Calculated properties

Ga dangling bond with two As and one O back-bond near the Al2O3/cation-terminated In0.5Ga0.5As(001) interface, 0.5 Å into the In0.5Ga0.5As from interface 2, the lower cation-terminated (001) face of In0.5Ga0.5As against Al2O3, total charge 0, reaction: Ga-Cl + H2O → Ga-OH + HCl | DFT-r2SCAN (remark: one path at one site in one model; only H's modes are counted; not checked against measurements) | zero-point correction to the forward barrier (with hydrogen): -0.139 eV | zero-point correction to the forward barrier (with deuterium): -0.099 eV | zero-point correction to the reverse barrier (with hydrogen): -0.016 eV | zero-point correction to the reverse barrier (with deuterium): -0.011 eV | zero-point correction to the reaction energy (with hydrogen): -0.124 eV | zero-point correction to the reaction energy (with deuterium): -0.087 eV
a-InGaO (In:Ga = 1:1), O atom (bonded to 4 In; 3.77 Å from the defect) at an O vacancy (charge +2; the missing O was bonded to 3 In and 1 Ga; nearest metals In at 2.1 Å, Ga at 2.2 Å, In at 2.3 Å, In at 2.6 Å and Ga at 3.4 Å) | DFT-r2SCAN (remark: not checked against measurements; a learned potential made the glass; without the cell's charged background, about 0.2 eV higher per unit of positive charge; with the core hole its sign may differ) | initial-state O 1s binding-energy shift (relative to its element's mean in the defect-free film): 0.35 eV | initial-state O 1s binding-energy shift (relative to the same atom without the defect): 0.18 eV
AlN(10-10) surface with every topmost Al capped by one NH2 and every topmost N by one H, reacted acetylacetone (enol) (split into C5H7O2 (with no bond to the surface) and H (on N)), surface concentration Γ = 1.08 nm⁻² | r2SCAN on r2SCAN+rVV10 geometries (remark: other products may be lower) | shift of the vacuum level by the adsorbate (relative to the adsorbate-free surface): 0.01 eV
zinc-blende ZnS (space group F-43m, No. 216), Pd(i) | DFT-HSE06 (remark: a lower state may be missing; less sure for a partly filled d or f shell; a charge may not be stable; the host's gap may be too narrow; this method missed its lab check) | transition level above valence band (+2/+1): 0.11 eV | transition level below conduction band (+2/+1): 3.27 eV
gaseous As(OH)(OiPr)2, name: hydroxydiisopropoxyarsine | binary-encounter-Bethe (BEB) theory on Hartree-Fock orbitals with an ωB97M-V threshold (remark: not checked against measurements) | total electron-impact ionization cross section at 70 eV: 22.5 Å² | total electron-impact ionization cross section at 100 eV: 22.5 Å² | total electron-impact ionization cross section at 200 eV: 18.4 Å² | total electron-impact ionization cross section at 500 eV: 11.0 Å² | total electron-impact ionization cross section at 1000 eV: 6.73 Å²
isolated slab with 6 metal-atom layers built from bulk P42/nmc ZrO2 in the (101) orientation, indexed on a 3.6 × 3.6 × 5.2 Å cell, bare, doped with 1 Al for Zr and 1 F for O per 45 Å² cell, dopants in the middle layers | r2SCAN+rVV10 (remark: not checked against measurements) | mean change on doping in the bond vectors of cation layer 1 (counted from the surface, mean of both faces): 0.14 Å | mean change on doping in the bond vectors of cation layer 2 (counted from the surface, mean of both faces): 0.12 Å | mean change on doping in the bond vectors of cation layer 3 (counted from the surface, mean of both faces): 0.18 Å
a-InZnO (In:Zn = 2:1), O atom (bonded to 3 In; 2.95 Å from the defect) at an O vacancy with one H 3.3 Å away (charge -1; as H on metal; the missing O was bonded to 3 In and 1 Zn; the metals nearest to the vacant site are In at 1.8 Å, In at 1.9 Å, In at 2.0 Å, In at 3.4 Å and In at 3.5 Å) | HSE06 on r2SCAN geometries (remark: such values missed their lab check; a learned potential made the glass; metals trap two of the electrons, and in HSE06 such forms are almost never as stable as charge +1) | quadrupole coupling C_Q of ¹⁷O: 5.81 MHz
cubic Sc2O3 (space group Ia-3), Ba on Sc's site, on the 8a site with 6 O neighbours at a mean 2.12 Å, in the growth that favours it most, with chemical potentials relative to the elements of -4.81 eV for Ba and -8.01 eV for Sc | r2SCAN with HSE06 band edges (remark: not converged with the cell's size; not checked against measurements) | formation energy with Fermi level at valence band top (charge +1): 2.91 eV | formation energy with Fermi level at valence band top (charge -1): 4.88 eV | formation energy with Fermi level in mid gap: 2.04 eV
isolated slab with 8 metal-atom layers built from bulk ferroelectric Pca21 HfO2 in the (101) orientation, P ∥ c, 5 H2O(ads) per face, 36 Å² cell | r2SCAN+rVV10 (remark: not checked against measurements; some molecules are loosely bound and turn easily; sensitive to the arrangement of H; the k-mesh can miss a band edge) | ionisation energy (polarization's positive face): 3.60 eV | ionisation energy (polarization's negative face): 7.66 eV
interstitial O near the interface of SiO2 on Si(111), 2.9 Å into the amorphous SiO2 from interface 1, bonded to 1 O + 1 Si at charge 0, bonded to 2 Si at charge -2, Fermi level at the VBM of Si, against O2 molecules | DFT-HSE06 (remark: one site in one model; not checked against measurements) | formation energy (charge 0): 1.56 eV | formation energy (charge -1): 2.16 eV
Zn-Zr co-doped wurtzite GaN with 8.33% Zn and 8.33% Zr on the cation sites, (0001) film, biaxial strain ε = +2%, one Ga40Zn4Zr4N48 quasirandom cell, no domain walls | DFT-r2SCAN (remark: not checked against measurements) | piezoelectric constant e33: 1.42 C/m² | piezoelectric constant e31: -0.27 C/m² | piezoelectric constant e15: -0.16 C/m² | piezoelectric constant e31,f of a clamped film: -0.72 C/m²
gas-phase abstraction Ru(C2H5)Cp(CO)2 + Br → Ru(CH3CH)Cp(CO)2 + HBr | ωB97X-D3(BJ) | C-H distance (reacting bond in the first reactant): 1.10 Å | C-H Mayer bond order (reacting bond in the first reactant): 0.95 | Hirshfeld charge on the Ru in the first reactant: 0.33 e | Hirshfeld charge on the C at the reaction site in the first reactant: -0.20 e
reaction Ti(CH3)2Cp2* → Ti(CH3)2(Cp)* + (Cp)* on N/Ti-terminated TiN(100) | rev-vdW-DF2 (remark: this method missed its lab check; DFT didn't follow the whole path) | activation barrier from the adsorbed reactant: 1.24 eV | energy of the transition state relative to the gas-phase reactant: 0.37 eV
reaction HF* → F* + H* on Si-terminated Mo3Si(110) precovered with 8.9 F per nm², slab cell with a surface area of 1.35 nm² | RPBE//rev-vdW-DF2 (remark: the surface itself rearranges) | activation barrier from the adsorbed reactant: 0.98 eV | reverse activation barrier from the separately adsorbed products: 1.30 eV
hydroxylated α-Al2O3 substrate, (0001) face, bridging OH site density 15.3 nm⁻², reaction O-AlMeCl* + O3 → O-AlCl(CH2-OOOH)* (oxidant's insertion; following O-H* + AlMe2Cl → O-AlMeCl* + CH4; the grafted Al is bonded to one O and two OH of the surface), in-plane supercell area 1.37 nm² | transition-state theory on r2SCAN+rVV10 (remark: not checked against measurements; a barrierless path may exist; one determinant describes ozone poorly) | log10 of the rate constant of crossing the barrier in s⁻¹ (from the adsorbed state, 400 °C): 11.0
2H-molybdenum ditelluride, Co(Mo) | r2SCAN+rVV10 | Bader charge of the Co atom (defect charge +1): 0.12 e | Bader charge of the Co atom (defect charge 0): 0.13 e | Bader charge of the Co atom (defect charge -1): 0.16 e | Bader charge of the Co atom (defect charge -2): 0.16 e
VN (vanadium nitride) (space group P-6m2, No. 187), niobium diffusion by exchange with a vacancy, substituting for V, as a complex with a vacant V site | DFT-r2SCAN | Bader charge of Nb (in the lowest state): 1.87 e | magnetic moment of Nb (in the lowest state): 0 μB | relaxation volume (in the lowest state): 2.7 Å³ | shortest Nb-N distance (in the lowest state): 2.08 Å
hydroxyl-terminated wurtzite ZnO(0001) with bridging OH at a surface density of 5.6 nm⁻², C atom (in C2H7O3Sn; bonded to 3 H and O; one of 2 alike) of the adsorbed product of the step O-Sn(OMe)3* + H2O → O-Sn(OH)(OMe)2* + MeOH (earlier: Sn(OMe)4 monomer binds at O-H and loses OMe as MeOH), surface concentration Γ = 0.92 nm⁻² | r2SCAN ΔSCF on r2SCAN+rVV10 geometries (remark: not checked against measurements; the slab has an unscreened polarization field; the product may have lower forms) | core-level C 1s binding-energy shift (relative to C bonded to 3 H and O in gaseous Sn(OMe)4): -2.60 eV | initial-state part of the C 1s shift (relative to C bonded to 3 H and O in gaseous Sn(OMe)4): -1.30 eV | final-state (screening) part of the C 1s shift (relative to C bonded to 3 H and O in gaseous Sn(OMe)4): -1.30 eV
diffusion of the interstitial N along the (103)[010] symmetric tilt grain boundary in C11b MoSi2 | RPBE (remark: not checked against measurements) | migration barrier (along [010]): 0.70 eV | migration barrier (along [-301]): 1.67 eV | migration barrier in the easiest direction minus the bulk's: -0.17 eV | migration barrier in the easiest direction minus the bulk's, plus the segregation energy: -1.29 eV
OH-terminated α-cristobalite SiO2(101) with 4.9 single Si-OH groups per nm², band of the Si-O stretch of OH bonded to Si (mixed with the motion of the slab's own bonds; bend of OH bonded to Si; 5 modes per cell) at the reacting site before the step O-Hf(C5H5)(OH)2* + H2O → O-Hf(OH)3* + CpH (earlier: HfCp(NMe2)3 binds at O-H and loses NMe2 as HNMe2, then H2O replaces the grafted group's NMe2 with OH, releasing HNMe2 (twice)), 1.6 nm² per periodic cell | rev-vdW-DF2 (remark: not checked against measurements) | infrared intensity (per cell, field normal to the surface): 250 km/mol
reaction Rh(acac)(cod)* → Rh(CH3C(O)CHC(CH2)O)(cod)* + H* on Rh(211) precovered with 5.6 CH3 per nm², 1.78 nm² cell, acac: acetylacetonate, cod: 1,5-cyclooctadiene | rev-vdW-DF2 (remark: this method missed its lab check on clean surfaces' barriers) | activation barrier from the adsorbed reactant: 0.96 eV | energy of the transition state relative to the gas-phase reactant: -0.01 eV
hydroxylated bixbyite In2O3(111), with 3.4 bridging OH per nm², reaction O-H* + SiH2Cl2 → O-SiH2Cl* + HCl (first ligand exchange), 1.78 nm² cell | rev-vdW-DF2//r2SCAN+rVV10 (remark: not checked against measurements; includes a rearrangement of the surface) | adsorption energy before reaction (negative if bound): -1.42 eV
WC (tungsten carbide) (space group P-6m2, No. 187), P at a vacancy trap on the C sublattice, P adjacent to 6 W and 8 C | DFT-r2SCAN | Bader charge of P: -0.86 e | Bader volume of P: 12.2 Å³
Ti5Si3 (pentatitanium trisilicide) (space group P63/mcm, No. 193), carbon hopping between interstitial positions | r2SCAN+rVV10 on rescaled r2SCAN geometries (remark: not checked against measurements; a lower path may have been missed) | migration barrier for diffusion in three dimensions (without zero-point energy): 3.92 eV | migration barrier for diffusion in three dimensions (with zero-point energy from r2SCAN): 3.90 eV
Nb-substituted R3m InGaZnO4 (In-site fraction 6.25%, dopant density 7.7×10²⁰ cm⁻³), Ga and Zn in separate layers, periodic neutral dopants, undoped r2SCAN lattice, site symmetry 3m, no SOC | LAK on r2SCAN geometries (remark: not checked against measurements; another form is close in energy, and other methods may prefer it) | band velocity relative to the undoped band's (corrected for the array's band folding, at the Fermi surface): 0.97 | spectral weight kept by the unfolded band (at the Fermi surface): 95 % | share of the band on Nb (at the Fermi surface): 2.8 % | share of the band on the replaced atom before doping (at the Fermi surface): 1.8 %
V_N–H complex near the Al2O3/GaN(0001) interface, at a depth of 6.2 Å in GaN, measured from interface 2 between its N face (000-1) and Al2O3 | DFT-HSE06 (remark: one site in one model; not checked against measurements) | binding energy (positive if bound) relative to interstitial H 5.1 Å into the GaN (Fermi level at the CBM of GaN): 1.63 eV
gas-phase oxidative addition MoHCp(CO)2 + SiH2Cl2 → MoH(SiH2Cl)CpCl(CO)2 | PW6B95-D3(BJ)//ωB97X-D3(BJ) (remark: the same calculation in ωB97M-V missed its lab check on transition metals' reaction enthalpies) | reaction enthalpy at 298 K: -112.5 kJ/mol
amorphous In-Ga-Zn oxide (In:Ga:Zn = 1:3:2), Zn atom (bonded to 4 O; 3.01 Å from the defect) at interstitial H (charge +1; as a hydroxyl; nearest metals Ga at 2.4 Å, Zn at 2.6 Å, Ga at 2.7 Å, Ga at 2.9 Å and Zn at 3.0 Å) | HSE06 on r2SCAN geometries (remark: such values missed their lab check; a learned potential made the glass) | quadrupole coupling C_Q of ⁶⁷Zn: 17.1 MHz
TaN(001)/a-HfO2/TaN(001) (+4.8 O/nm²), interstitial N (1.6 Å into the amorphous HfO2 from the electrode's outer plane; nearest its centre are N at 0.0 Å, Ta at 1.9 Å and Ta at 2.0 Å) in a stack | PBEsol on r2SCAN geometries (remark: atoms' shifts narrowly missed their lab check; one small model of the interface; the stack has a lower, rebuilt form; includes a wider rearrangement of the stack) | initial-state O 1s binding-energy shift caused by the defect (one atom 3.5 Å from the defect's centre): -0.12 eV | initial-state Ta 4f binding-energy shift caused by the defect (one atom 3.6 Å from the defect's centre): -0.07 eV | initial-state N 1s binding-energy shift caused by the defect (one atom 3.6 Å from the defect's centre): 0.00 eV
one boron atom introduced into the amorphous Ta4N5 structure, in one cell, at the highest saddle of the easiest endless path, with nearby atoms N 1.44, N 1.46, Ta 2.36, Ta 2.39, Ta 2.41, Ta 2.62, Ta 2.77 Å away, without zero-point energy | RPBE on rescaled r2SCAN geometries (remark: not checked against measurements; the chain of hops may not join up in DFT; for H in metallic glasses such barriers are mostly above the measured ones; a learned potential made the glass) | activation energy of permeation (per atom, from α-rhombohedral B): 2.58 eV
Ni(dmap)2 adsorbed on Ni/Si-terminated NiSi(111), dmap: 1-dimethylamino-2-propoxide | rev-vdW-DF2 (remark: some starts fell apart, so it may be short-lived) | Ni-O bond length within the adsorbate: 2.18 Å
InAlP2(P-4m2):Se_P 1.56%, 3.4×10²⁰ cm⁻³, periodically doped ordered alloy, neutral impurities, r2SCAN cell parameters from before doping, excluding SOC | DFT-r2SCAN (remark: the same calculation in HSE06 missed its lab check; the sampled k-points may miss some valleys) | Fermi level above the valence band edge: 2.081 eV | optical effective mass of the electrons: 0.433 m_e | unscreened plasma energy: 1.04 eV